DFT results

DFT (PBE) run on BaCaCd4Sb4 in P2/m, +1.5% uniaxial strain along [010] finished: elastic strain energy = 1.208 meV atom⁻¹, uniaxial stress (tension positive) = 0.806 GPa
GFN1-xTB (tight binding) run on Ga3AlP2As2 in Pm, -1.6% biaxial strain in the (001) plane finished: elastic strain energy = 4.281 meV atom⁻¹, average in-plane stress (tensile positive) = -2.008 GPa